Computed values

Ga6N5P [R3, no. 146], neutral vacancy on the N sublattice (VN) (site 1 of 3), 24-atom supercell, elemental reference states by r²SCAN+D4 (remark: doubtful: it includes the strain energy of another functional's geometry) → defect formation energy 3.4 eV
Sr3Fe2SnO9 [P-3, no. 147], neutral vacancy on the Sr sublattice (VSr) (site 2 of 2), 45-atom supercell, elemental reference states by HSE06 hybrid DFT (remark: doubtful: it includes the strain energy of another functional's geometry) → defect formation energy 9.6 eV
BaCo2Si2, (101) film, about 11 Å thick (on the ordered crystal's own axes) by GGA-PBEsol → work function φ 4.1 eV
YbNi2P2 [Fmmm, no. 69] by DFT-LDA → average DOS within approximately ±0.4 eV of the Fermi level 0.502 states/eV per atom
CoPt3(110) surface [P4/mmm, no. 123], 7.7 Å thick by PBEsol+DMFT → maximum long-time d-shell magnetic moment in the paramagnetic phase 1.820 Bohr magnetons, largest instantaneous d-shell moment m_inst 1.994 Bohr magnetons
Ga2AlBAs4 [Cm, no. 8] by GGA-PBEsol → volume 20 Å^3/atom
Al3As2Sb [Pmn21, no. 31], substitutional Be on the Al site (BeAl) (next to 4 As), 1 out of 12 by mTASK → calculated width of the largest electronic gap close to E_F 1.588 eV, calculated gap between the highest occupied and lowest unoccupied levels 0.000 eV
InGa3Al2As6 [P1, no. 1], substitutional Sn on the In site (SnIn), 1 out of 4 by HSE06 hybrid DFT → calculated width of the largest electronic gap close to E_F 1.173 eV, calculated gap between the highest occupied and lowest unoccupied levels 0.000 eV
NbCrSi(10-10) surface [P-62m, no. 189], 22.8 Å thick by r2SCAN meta-GGA (remark: doubtful) → surface energy 2.6 J m⁻²
Ta8RuAlC6 [P-6m2, no. 187] by revTPSS → average DOS within approximately ±0.4 eV of the Fermi level 0.354 states/eV per atom
Bi2SbTe(10-10) surface [R-3m, no. 166], 6.6 Å thick by r2SCAN meta-GGA → work function φ 4.5 eV
Y2CuTe(010) surface [Cmcm, no. 63], 11.2 Å thick by r2SCAN meta-GGA → average DOS within approximately ±0.2 eV of the Fermi level 0.611 states/eV per atom
Al2InSi3C3N3 [P31m, no. 157] by r2SCAN meta-GGA → mass density 4.145 g/cm3, average distance from each atom to its closest neighbor 1.863 angstrom, a 5.449 angstrom, length of lattice vector c 5.159 angstrom, mean Al–neighbor distance (4 nearest neighbors) 1.910 angstrom, mean In–neighbor distance (4 nearest neighbors) 2.160 angstrom
ordered In0.25Ga0.75As0.125P0.375Sb0.5 [Fmm2, no. 42] by PET-OMat-S (machine-learned potential) → bulk modulus K 52 GPa
Pt3Si [Pnma], (001) surface, 13.8 Å film by WC → work function φ 5.1 eV
HfZrSnS6 [R3, no. 146], sheet, 2-layer slab by optB88-vdW → E_vac − E_CBM 6.1 eV
Ni2SiO4 (nickel orthosilicate) [Fd-3m, no. 227], substitutional C on the Ni site (CNi), 1 out of 16 by BEEF-vdW (remark: doubtful: it includes the strain energy of another functional's geometry) → substitution energy 4.7 eV
In2Te3 (indium(III) telluride) [P-3m1, no. 164] by DFT-LDA → average DOS within approximately ±0.4 eV of the Fermi level 0.505 states/eV per atom
CaLaZn [I4mm, no. 107], neutral La-on-Ca antisite (LaCa), supercell size: 27 atoms by GGA-PBEsol → average DOS within approximately ±0.4 eV of the Fermi level 1.010 states/eV per atom
ZrAu6Ag [C2/m], neutral Zr-on-Ag antisite, 32-atom cell by r2SCAN meta-GGA → average nearest-neighbor outward relaxation at the defect site -0.006 angstrom, maximum host-atom displacement 0.071 angstrom
TlSnCl3 (thallium tin trichloride) [R-3, no. 148], neutral Tl-on-Sn antisite (TlSn), 30-atom supercell, elemental reference states by PET-OMat-S (machine-learned potential) (remark: doubtful: it includes the strain energy of another functional's geometry) → defect formation energy 0.5 eV
antifluorite dimagnesium carbide(110) surface, 15.3 Å thick by HISS → valence band maximum below the vacuum level 4.4 eV
Y2C electride [R-3m] by WC → Fermi-surface average of v_F 2.165 10⁵ m/s
FeSi-type ruthenium monosilicide [P213, no. 198], substitutional Ta on the Ru site (TaRu), 1 out of 16 by r2SCAN meta-GGA → a 4.722 angstrom, mean distance between the dopant and its 13 nearest neighbours 2.734 angstrom, relative variation of the volume per atom 1.075 %
ScCu2InO4 [C2/m, no. 12], substitutional Ag on the Cu site (AgCu) (site 2 of 3), 1 out of 8 by HSE06 hybrid DFT → calculated width of the largest electronic gap close to E_F 2.472 eV, calculated gap between the highest occupied and lowest unoccupied levels 2.472 eV
ordered In0.8Al0.2As0.6Sb0.4 [Cm, no. 8] by PET-MAD-S 1.6 (machine-learned potential) (remark: without LO-TO splitting) → top zone-centre optical mode 334 1/cm
Mg4Nb4Fe3RuNi4 [P-43m] by BEEF-vdW → formation enthalpy -0.1 eV per atom
Nb6NiCu [I4/mmm, no. 139] by HISS → average DOS within approximately ±0.2 eV of the Fermi level 0.719 states/eV per atom
BaCa2LaAg4 [R-3m, no. 166], neutral La-on-Ca antisite (LaCa), 32-atom supercell, elemental reference states by r²SCAN+D3(BJ)-ATM → defect formation energy 0.2 eV
AgAl3(100) surface [Pmmn, no. 59], 7.3 Å thick by vdW-DF-cx → work function φ 3.9 eV
V4Mo(0001) surface [R-3m, no. 166], 17.4 Å thick by r²SCAN+SOC → work function φ 3.8 eV
PdPt3Si8 [C2/m, no. 12] by GAM → formation enthalpy -0.2 eV per atom